1. orthorhombic Rb₂Cd₅As₄ (#63), indium-for-cadmium substitution (site 3 of 3), 1 out of 20: hybrid DFT (HSE06) theoretical HOMO-LUMO energy gap ΔEHL 0.000 eV
2. orthorhombic Nb₄AgAu₃In₄ (#44): hybrid DFT (HSE06) theoretical electronic band gap 0.00 eV
3. HgGaTeI (P3m1): r2SCAN+D3(BJ) formation enthalpy -0.44 eV per atom
4. V5Al3 (I-4m2), (100) surface, 7.4 Å film: HSEsol (remark: doubtful: it includes the strain energy of another functional's geometry) surface energy 2.63 J/m^2
5. AgCu9 (C2/m): DFT (r2SCAN) formation enthalpy 0.04 eV per atom
6. MnB2GeO6 (R-3), Sn substituting for B, 1 in 8: PBEsol+DMFT largest lasting magnetic moment of any d shell in the paramagnetic regime 4.880 μ_B, largest equal-time local magnetic moment of any d shell 4.892 μ_B
7. triclinic La₁₃Zn₂ (#2): DFT (r2SCAN) lattice parameter a 6.663 angstrom, unit cell dimension b 8.812 angstrom, lattice constant c 9.658 angstrom
8. tetragonal AuAgIn (#107), (1 1 0) slab, 6.7 Å thick film: OFR2 (remark: doubtful) N(E) within ~0.2 eV of EF 0.369 states/eV per atom
9. AgAlO2 (Pna21), S substituting for O (3-fold site), 1 in 16: MACE-MPA-0 (machine-learned potential) ΔE_sub 2.74 eV
10. orthorhombic MgCdZnS₃ (#44): PET-OMat-S+D3(BJ) (machine-learned potential) K0 64 GPa
11. monoclinic Cs₆AlSb₃ (#11): r2SCAN+rVV10 theoretical smallest valence-to-conduction band gap at the same k-point 1.039 eV
12. Mo3Se3I (R-3), neutral I vacancy, 28-atom cell: HSEsol N(E) within ~0.4 eV of EF 0.360 states/eV per atom